Nb2Te3 in C2/m, r2SCAN structure, axes b < c < a by r2SCAN + Boltzmann transport with a constant relaxation time (remark: this method missed its lab check on Hall coefficients for a constant mean free path; without dispersion, so weakly bound layers or chains may lie too far apart; the mean Hall coefficient's sign depends on the scattering that is assumed; so anisotropic that a polycrystal's value can lie far from the mean) → directionally averaged low-field Hall coefficient R<sub>0</sub> at T = 295 K -0.939 ×10⁻¹⁰ m³/C
Al-Ni compound Al<sub>3</sub>Ni in Pnma, no. 62, after r2SCAN structural relaxation, unit cell with c < a < b by r2SCAN + Boltzmann transport with a constant relaxation time (remark: this method missed its lab check on Hall coefficients for a constant mean free path; a component's sign depends on the scattering that is assumed) → initial slope dρ_H/dB of the ordinary Hall resistivity for B ∥ a at 295 K (negative if electron-like) 4.04 ×10⁻¹⁰ m³/C, initial slope dρ_H/dB of the ordinary Hall resistivity for B ∥ b at 295 K (negative if electron-like) -2.63 ×10⁻¹⁰ m³/C, weak-field ordinary Hall constant at 295 K for a c-axis field (positive if hole-like) 0.486 ×10⁻¹⁰ m³/C, directionally averaged low-field Hall coefficient R<sub>0</sub> at T = 295 K 0.634 ×10⁻¹⁰ m³/C
Ti2Ni-type Hf<sub>2</sub>Rh, r2SCAN lattice parameters and atomic positions by LAK + Boltzmann transport with a constant relaxation time (remark: the same calculation in r2SCAN missed its lab check on Hall coefficients for a constant mean free path; the mean Hall coefficient's sign depends on the scattering that is assumed; may not be converged) → normal Hall coefficient at 295 K (low field, negative for n-type conduction) 1.76 ×10⁻¹⁰ m³/C
barium palladium arsenide BaPdAs<sub>2</sub> in Cmcm, no. 63, after r2SCAN structural relaxation, unit cell with c < a < b by LAK + Boltzmann transport with a constant mean free path (remark: the same calculation in r2SCAN missed its lab check; may not be converged; so anisotropic that a polycrystal's value can lie far from the mean) → initial slope dρ_H/dB of the ordinary Hall resistivity for B ∥ a at 295 K (negative if electron-like) -8.47 ×10⁻¹⁰ m³/C, initial slope dρ_H/dB of the ordinary Hall resistivity for B ∥ b at 295 K (negative if electron-like) 2.62 ×10⁻¹⁰ m³/C, weak-field ordinary Hall constant at 295 K for a c-axis field (positive if hole-like) 15.1 ×10⁻¹⁰ m³/C, directionally averaged low-field Hall coefficient R<sub>0</sub> at T = 295 K 3.09 ×10⁻¹⁰ m³/C
Hf-Ni-Sn compound Hf<sub>5</sub>NiSn<sub>3</sub> in P6<sub>3</sub>/mcm, no. 193, r2SCAN lattice parameters and atomic positions by HSE06 + Boltzmann transport with a constant mean free path (remark: the same calculation in r2SCAN missed its lab check; a component's sign depends on the scattering that is assumed; so anisotropic that a polycrystal's value can lie far from the mean) → initial slope dρ_H/dB of the ordinary Hall resistivity for B ∥ a at 295 K (negative if electron-like) -0.185 ×10⁻¹⁰ m³/C, weak-field ordinary Hall constant at 295 K for a c-axis field (positive if hole-like) -2.27 ×10⁻¹⁰ m³/C, directionally averaged low-field Hall coefficient R<sub>0</sub> at T = 295 K -0.878 ×10⁻¹⁰ m³/C
ZrAu4 in Pnma, r2SCAN structure, axes b < a < c by PBEsol + Boltzmann transport with a constant mean free path (remark: the same calculation in r2SCAN missed its lab check) → initial slope dρ_H/dB of the ordinary Hall resistivity for B ∥ a at 295 K (negative if electron-like) -3.48 ×10⁻¹⁰ m³/C, initial slope dρ_H/dB of the ordinary Hall resistivity for B ∥ b at 295 K (negative if electron-like) -1.15 ×10⁻¹⁰ m³/C, weak-field ordinary Hall constant at 295 K for a c-axis field (positive if hole-like) -1.23 ×10⁻¹⁰ m³/C, directionally averaged low-field Hall coefficient R<sub>0</sub> at T = 295 K -1.96 ×10⁻¹⁰ m³/C
Ta-Co compound Ta<sub>2</sub>Co in I4/mcm, no. 140, r2SCAN lattice parameters and atomic positions by LAK + Boltzmann transport with a constant relaxation time (remark: the same calculation in r2SCAN missed its lab check on Hall coefficients for a constant mean free path) → initial slope dρ_H/dB of the ordinary Hall resistivity for B ∥ a at 295 K (negative if electron-like) 2.27 ×10⁻¹⁰ m³/C, weak-field ordinary Hall constant at 295 K for a c-axis field (positive if hole-like) -2.30 ×10⁻¹⁰ m³/C, directionally averaged low-field Hall coefficient R<sub>0</sub> at T = 295 K 0.749 ×10⁻¹⁰ m³/C
scandium thallium carbide Sc<sub>3</sub>TlC in Pm-3m, no. 221, r2SCAN lattice parameters and atomic positions by r2SCAN + SOC + Boltzmann transport with a constant relaxation time (remark: the same calculation in r2SCAN missed its lab check on Hall coefficients for a constant mean free path; its Fermi surface is small, so slight doping could change this greatly) → normal Hall coefficient at 295 K (low field, negative for n-type conduction) -101 ×10⁻¹⁰ m³/C
niobium nickel arsenide NbNiAs<sub>2</sub> in Pnma, no. 62, r2SCAN-optimized geometry with lattice parameters b < a < c by r2SCAN + SOC + Boltzmann transport with a constant mean free path (remark: the same calculation in r2SCAN missed its lab check) → initial slope dρ_H/dB of the ordinary Hall resistivity for B ∥ a at 295 K (negative if electron-like) 8.95 ×10⁻¹⁰ m³/C, initial slope dρ_H/dB of the ordinary Hall resistivity for B ∥ b at 295 K (negative if electron-like) 3.02 ×10⁻¹⁰ m³/C, weak-field ordinary Hall constant at 295 K for a c-axis field (positive if hole-like) -1.30 ×10⁻¹⁰ m³/C, directionally averaged low-field Hall coefficient R<sub>0</sub> at T = 295 K 3.56 ×10⁻¹⁰ m³/C
lanthanum iodide LaI<sub>2</sub> in I4/mmm, no. 139, r2SCAN lattice parameters and atomic positions by LAK + Boltzmann transport with a constant relaxation time (remark: the same calculation in r2SCAN missed its lab check on Hall coefficients for a constant mean free path; without dispersion, so weakly bound layers or chains may lie too far apart; the mean Hall coefficient's sign depends on the scattering that is assumed; so anisotropic that a polycrystal's value can lie far from the mean; numerically unsure, as it hardly conducts in one direction) → initial slope dρ_H/dB of the ordinary Hall resistivity for B ∥ a at 295 K (negative if electron-like) -4.94 ×10⁻¹⁰ m³/C, weak-field ordinary Hall constant at 295 K for a c-axis field (positive if hole-like) 7.15 ×10⁻¹⁰ m³/C, directionally averaged low-field Hall coefficient R<sub>0</sub> at T = 295 K -0.910 ×10⁻¹⁰ m³/C
Li-Au-Sn compound LiAu<sub>3</sub>Sn<sub>4</sub> in P6<sub>3</sub>mc, no. 186, r2SCAN lattice parameters and atomic positions by HSE06 + Boltzmann transport with a constant mean free path (remark: the same calculation in r2SCAN missed its lab check; so anisotropic that a polycrystal's value can lie far from the mean) → initial slope dρ_H/dB of the ordinary Hall resistivity for B ∥ a at 295 K (negative if electron-like) 0.559 ×10⁻¹⁰ m³/C, weak-field ordinary Hall constant at 295 K for a c-axis field (positive if hole-like) 6.34 ×10⁻¹⁰ m³/C, directionally averaged low-field Hall coefficient R<sub>0</sub> at T = 295 K 2.49 ×10⁻¹⁰ m³/C
La-Ni-In compound LaNi<sub>2</sub>In in Pmma, no. 51, r2SCAN-optimized geometry with lattice parameters b < a < c by HSE06 + Boltzmann transport with a constant mean free path (remark: the same calculation in r2SCAN missed its lab check) → initial slope dρ_H/dB of the ordinary Hall resistivity for B ∥ a at 295 K (negative if electron-like) 0.506 ×10⁻¹⁰ m³/C, initial slope dρ_H/dB of the ordinary Hall resistivity for B ∥ b at 295 K (negative if electron-like) -4.00 ×10⁻¹⁰ m³/C, weak-field ordinary Hall constant at 295 K for a c-axis field (positive if hole-like) -1.08 ×10⁻¹⁰ m³/C, directionally averaged low-field Hall coefficient R<sub>0</sub> at T = 295 K -1.53 ×10⁻¹⁰ m³/C
Sr-Ag compound Sr<sub>3</sub>Ag<sub>2</sub> in R-3, no. 148, r2SCAN lattice parameters and atomic positions by r2SCAN + Boltzmann transport with a constant relaxation time (remark: this method missed its lab check on Hall coefficients for a constant mean free path) → initial slope dρ_H/dB of the ordinary Hall resistivity for B ∥ a at 295 K (negative if electron-like) -4.74 ×10⁻¹⁰ m³/C, weak-field ordinary Hall constant at 295 K for a c-axis field (positive if hole-like) -2.60 ×10⁻¹⁰ m³/C, directionally averaged low-field Hall coefficient R<sub>0</sub> at T = 295 K -4.03 ×10⁻¹⁰ m³/C
lithium palladium hydride LiPdH in P4/mmm, no. 123 by PBEsol + Boltzmann transport with electron-phonon scattering (remark: the same calculation in r2SCAN missed its lab check on Hall coefficients for a constant mean free path) → initial slope dρ_H/dB of the ordinary Hall resistivity for B ∥ a at 295 K (negative if electron-like) -3.14 ×10⁻¹⁰ m³/C, weak-field ordinary Hall constant at 295 K for a c-axis field (positive if hole-like) 1.38 ×10⁻¹⁰ m³/C, directionally averaged low-field Hall coefficient R<sub>0</sub> at T = 295 K -1.63 ×10⁻¹⁰ m³/C, 295 K Hall mobility calculated from directional means (phonon scattering only) 24 cm2/V·s
lanthanum thallium carbide La<sub>3</sub>TlC in Pm-3m, no. 221, r2SCAN lattice parameters and atomic positions by HSE06 + Boltzmann transport with a constant relaxation time (remark: the same calculation in r2SCAN missed its lab check on Hall coefficients for a constant mean free path) → normal Hall coefficient at 295 K (low field, negative for n-type conduction) 17.7 ×10⁻¹⁰ m³/C
NbPdSi in Pnma, r2SCAN structure, axes b < a < c by PBEsol + Boltzmann transport with a constant relaxation time (remark: the same calculation in r2SCAN missed its lab check on Hall coefficients for a constant mean free path) → initial slope dρ_H/dB of the ordinary Hall resistivity for B ∥ a at 295 K (negative if electron-like) -4.29 ×10⁻¹⁰ m³/C, initial slope dρ_H/dB of the ordinary Hall resistivity for B ∥ b at 295 K (negative if electron-like) -6.29 ×10⁻¹⁰ m³/C, weak-field ordinary Hall constant at 295 K for a c-axis field (positive if hole-like) -3.98 ×10⁻¹⁰ m³/C, directionally averaged low-field Hall coefficient R<sub>0</sub> at T = 295 K -4.85 ×10⁻¹⁰ m³/C
Nb by PBEsol + Boltzmann transport with electron-phonon scattering (remark: the same calculation in r2SCAN missed its lab check on Hall coefficients for a constant mean free path) → normal Hall coefficient at 295 K (low field, negative for n-type conduction) 0.776 ×10⁻¹⁰ m³/C, lattice-scattering-limited Hall mobility at 295 K 4.9 cm2/V·s
Mg-In compound Mg<sub>3</sub>In in P6<sub>3</sub>/mmc, no. 194, r2SCAN lattice parameters and atomic positions by PBEsol + Boltzmann transport with a constant relaxation time (remark: the same calculation in r2SCAN missed its lab check on Hall coefficients for a constant mean free path; the mean Hall coefficient's sign depends on the scattering that is assumed) → initial slope dρ_H/dB of the ordinary Hall resistivity for B ∥ a at 295 K (negative if electron-like) -0.310 ×10⁻¹⁰ m³/C, weak-field ordinary Hall constant at 295 K for a c-axis field (positive if hole-like) -1.12 ×10⁻¹⁰ m³/C, directionally averaged low-field Hall coefficient R<sub>0</sub> at T = 295 K -0.581 ×10⁻¹⁰ m³/C
In2Bi in P63/mmc, r2SCAN structure by r2SCAN + SOC + Boltzmann transport with a constant mean free path (remark: the same calculation in r2SCAN missed its lab check; without dispersion, so weakly bound layers or chains may lie too far apart; a component's sign depends on the scattering that is assumed) → initial slope dρ_H/dB of the ordinary Hall resistivity for B ∥ a at 295 K (negative if electron-like) -5.22 ×10⁻¹⁰ m³/C, weak-field ordinary Hall constant at 295 K for a c-axis field (positive if hole-like) -0.930 ×10⁻¹⁰ m³/C, directionally averaged low-field Hall coefficient R<sub>0</sub> at T = 295 K -3.79 ×10⁻¹⁰ m³/C
Nb-Ga compound Nb<sub>5</sub>Ga<sub>3</sub> in I4/mcm, no. 140, r2SCAN lattice parameters and atomic positions by PBEsol + Boltzmann transport with a constant relaxation time (remark: the same calculation in r2SCAN missed its lab check on Hall coefficients for a constant mean free path; a component's sign depends on the scattering that is assumed; may not be converged; so anisotropic that a polycrystal's value can lie far from the mean) → initial slope dρ_H/dB of the ordinary Hall resistivity for B ∥ a at 295 K (negative if electron-like) 3.13 ×10⁻¹⁰ m³/C, weak-field ordinary Hall constant at 295 K for a c-axis field (positive if hole-like) -1.17 ×10⁻¹⁰ m³/C, directionally averaged low-field Hall coefficient R<sub>0</sub> at T = 295 K 1.69 ×10⁻¹⁰ m³/C
Nb<sub>3</sub>B<sub>3</sub>C in Cmcm, no. 63, after r2SCAN structural relaxation, unit cell with c < a < b by HSE06 + Boltzmann transport with a constant mean free path (remark: the same calculation in r2SCAN missed its lab check; so anisotropic that a polycrystal's value can lie far from the mean) → initial slope dρ_H/dB of the ordinary Hall resistivity for B ∥ a at 295 K (negative if electron-like) -6.35 ×10⁻¹⁰ m³/C, initial slope dρ_H/dB of the ordinary Hall resistivity for B ∥ b at 295 K (negative if electron-like) -1.43 ×10⁻¹⁰ m³/C, weak-field ordinary Hall constant at 295 K for a c-axis field (positive if hole-like) -5.84 ×10⁻¹⁰ m³/C, directionally averaged low-field Hall coefficient R<sub>0</sub> at T = 295 K -4.54 ×10⁻¹⁰ m³/C
Zr-Ag-Pb compound Zr<sub>5</sub>AgPb<sub>3</sub> in P6<sub>3</sub>/mcm, no. 193, r2SCAN lattice parameters and atomic positions by r2SCAN + Boltzmann transport with a constant relaxation time (remark: this method missed its lab check on Hall coefficients for a constant mean free path; the mean Hall coefficient's sign depends on the scattering that is assumed; so anisotropic that a polycrystal's value can lie far from the mean) → initial slope dρ_H/dB of the ordinary Hall resistivity for B ∥ a at 295 K (negative if electron-like) -5.72 ×10⁻¹⁰ m³/C, weak-field ordinary Hall constant at 295 K for a c-axis field (positive if hole-like) 7.47 ×10⁻¹⁰ m³/C, directionally averaged low-field Hall coefficient R<sub>0</sub> at T = 295 K -1.32 ×10⁻¹⁰ m³/C
scandium osmium boride ScOs<sub>3</sub>B<sub>4</sub> in Cmcm, no. 63, after r2SCAN structural relaxation, unit cell with a < c < b by PBEsol + Boltzmann transport with a constant mean free path (remark: the same calculation in r2SCAN missed its lab check; the mean Hall coefficient's sign depends on the scattering that is assumed; so anisotropic that a polycrystal's value can lie far from the mean; numerically unsure, as it hardly conducts in one direction) → initial slope dρ_H/dB of the ordinary Hall resistivity for B ∥ a at 295 K (negative if electron-like) 6.70 ×10⁻¹⁰ m³/C, initial slope dρ_H/dB of the ordinary Hall resistivity for B ∥ b at 295 K (negative if electron-like) 0.858 ×10⁻¹⁰ m³/C, weak-field ordinary Hall constant at 295 K for a c-axis field (positive if hole-like) -3.78 ×10⁻¹⁰ m³/C, directionally averaged low-field Hall coefficient R<sub>0</sub> at T = 295 K 1.26 ×10⁻¹⁰ m³/C
NiGa5 in I4/mcm, r2SCAN structure by HSE06 + Boltzmann transport with a constant relaxation time (remark: the same calculation in r2SCAN missed its lab check on Hall coefficients for a constant mean free path; the mean Hall coefficient's sign depends on the scattering that is assumed; so anisotropic that a polycrystal's value can lie far from the mean) → initial slope dρ_H/dB of the ordinary Hall resistivity for B ∥ a at 295 K (negative if electron-like) 3.08 ×10⁻¹⁰ m³/C, weak-field ordinary Hall constant at 295 K for a c-axis field (positive if hole-like) 1.60 ×10⁻¹⁰ m³/C, directionally averaged low-field Hall coefficient R<sub>0</sub> at T = 295 K 2.58 ×10⁻¹⁰ m³/C
Sc-Pd compound Sc<sub>2</sub>Pd in Fd-3m, no. 227, r2SCAN lattice parameters and atomic positions by r2SCAN + Boltzmann transport with a constant relaxation time (remark: this method missed its lab check on Hall coefficients for a constant mean free path; it has a gap, or nearly one, in some functional, so may be no metal) → normal Hall coefficient at 295 K (low field, negative for n-type conduction) 3.81 ×10⁻¹⁰ m³/C
Zr-Cu-Bi compound Zr<sub>6</sub>CuBi<sub>2</sub> in P-62m, no. 189, r2SCAN lattice parameters and atomic positions by HSE06 + Boltzmann transport with a constant mean free path (remark: the same calculation in r2SCAN missed its lab check; so anisotropic that a polycrystal's value can lie far from the mean) → initial slope dρ_H/dB of the ordinary Hall resistivity for B ∥ a at 295 K (negative if electron-like) 1.32 ×10⁻¹⁰ m³/C, weak-field ordinary Hall constant at 295 K for a c-axis field (positive if hole-like) 30.4 ×10⁻¹⁰ m³/C, directionally averaged low-field Hall coefficient R<sub>0</sub> at T = 295 K 11.0 ×10⁻¹⁰ m³/C
Ba-Au compound BaAu in Pnma, no. 62, r²SCAN geometry, b < c < a setting by r2SCAN + Boltzmann transport with a constant relaxation time (remark: this method missed its lab check on Hall coefficients for a constant mean free path; the mean Hall coefficient's sign depends on the scattering that is assumed) → initial slope dρ_H/dB of the ordinary Hall resistivity for B ∥ a at 295 K (negative if electron-like) 2.49 ×10⁻¹⁰ m³/C, initial slope dρ_H/dB of the ordinary Hall resistivity for B ∥ b at 295 K (negative if electron-like) -3.31 ×10⁻¹⁰ m³/C, weak-field ordinary Hall constant at 295 K for a c-axis field (positive if hole-like) 10.8 ×10⁻¹⁰ m³/C, directionally averaged low-field Hall coefficient R<sub>0</sub> at T = 295 K 3.33 ×10⁻¹⁰ m³/C
niobium nickel silicide NbNiSi in Pnma, no. 62, r2SCAN-optimized geometry with lattice parameters b < a < c by r2SCAN + Boltzmann transport with a constant mean free path (remark: this method missed its lab check; a component's sign depends on the scattering that is assumed; the bands' parts of the mean Hall coefficient nearly cancel, so unequal scattering could change even its sign) → initial slope dρ_H/dB of the ordinary Hall resistivity for B ∥ a at 295 K (negative if electron-like) 0.883 ×10⁻¹⁰ m³/C, initial slope dρ_H/dB of the ordinary Hall resistivity for B ∥ b at 295 K (negative if electron-like) -1.84 ×10⁻¹⁰ m³/C, weak-field ordinary Hall constant at 295 K for a c-axis field (positive if hole-like) -3.96 ×10⁻¹⁰ m³/C, directionally averaged low-field Hall coefficient R<sub>0</sub> at T = 295 K -1.64 ×10⁻¹⁰ m³/C
ZrRhSn in P-62c, r2SCAN structure by r2SCAN + Boltzmann transport with a constant relaxation time (remark: this method missed its lab check on Hall coefficients for a constant mean free path; so anisotropic that a polycrystal's value can lie far from the mean) → initial slope dρ_H/dB of the ordinary Hall resistivity for B ∥ a at 295 K (negative if electron-like) -7.83 ×10⁻¹⁰ m³/C, weak-field ordinary Hall constant at 295 K for a c-axis field (positive if hole-like) -3.01 ×10⁻¹⁰ m³/C, directionally averaged low-field Hall coefficient R<sub>0</sub> at T = 295 K -6.22 ×10⁻¹⁰ m³/C
La<sub>10</sub>Si<sub>8</sub>O<sub>3</sub> in P6/mmm, no. 191, r2SCAN lattice parameters and atomic positions by LAK + Boltzmann transport with a constant mean free path (remark: the same calculation in r2SCAN missed its lab check) → initial slope dρ_H/dB of the ordinary Hall resistivity for B ∥ a at 295 K (negative if electron-like) -1.32 ×10⁻¹⁰ m³/C, weak-field ordinary Hall constant at 295 K for a c-axis field (positive if hole-like) -7.25 ×10⁻¹⁰ m³/C, directionally averaged low-field Hall coefficient R<sub>0</sub> at T = 295 K -3.29 ×10⁻¹⁰ m³/C
La-Pd-Zn compound La<sub>3</sub>Pd<sub>4</sub>Zn<sub>4</sub> in Immm, no. 71, r2SCAN-optimized geometry with lattice parameters a < b < c by r2SCAN + SOC + Boltzmann transport with a constant mean free path (remark: the same calculation in r2SCAN missed its lab check) → initial slope dρ_H/dB of the ordinary Hall resistivity for B ∥ a at 295 K (negative if electron-like) -3.42 ×10⁻¹⁰ m³/C, initial slope dρ_H/dB of the ordinary Hall resistivity for B ∥ b at 295 K (negative if electron-like) 0.218 ×10⁻¹⁰ m³/C, weak-field ordinary Hall constant at 295 K for a c-axis field (positive if hole-like) -1.71 ×10⁻¹⁰ m³/C, directionally averaged low-field Hall coefficient R<sub>0</sub> at T = 295 K -1.64 ×10⁻¹⁰ m³/C
Hf-Bi compound HfBi<sub>2</sub> in Pnnm, no. 58, after r2SCAN structural relaxation, unit cell with c < a < b by r2SCAN + SOC + Boltzmann transport with a constant mean free path (remark: the same calculation in r2SCAN missed its lab check; without dispersion, so weakly bound layers or chains may lie too far apart; the mean Hall coefficient's sign depends on the scattering that is assumed; so anisotropic that a polycrystal's value can lie far from the mean) → initial slope dρ_H/dB of the ordinary Hall resistivity for B ∥ a at 295 K (negative if electron-like) 18.3 ×10⁻¹⁰ m³/C, initial slope dρ_H/dB of the ordinary Hall resistivity for B ∥ b at 295 K (negative if electron-like) -13.2 ×10⁻¹⁰ m³/C, weak-field ordinary Hall constant at 295 K for a c-axis field (positive if hole-like) -15.9 ×10⁻¹⁰ m³/C, directionally averaged low-field Hall coefficient R<sub>0</sub> at T = 295 K -3.60 ×10⁻¹⁰ m³/C